DFT results

## pristine Ru(0001), surface Ru atom (bonded to 9 Ru, and to C of the adsorbate; 0.2 Å above the adsorbate-free surface's top heavy atom; one of 2 alike) beside the adsorbed product of the step W(CO)6 → W(CO)5* + CO*, adsorption density 0.99 nm⁻²
RPBE ΔSCF on r2SCAN+rVV10 geometries results
remark: its lab check passed, but had no case like this; the product may have lower forms
core-level Ru 3d5/2 binding energy (from the Fermi level, calibrated to one measured line): 279.69 eV
core-level Ru 3d5/2 binding-energy shift (relative to the substrate's own line): -0.31 eV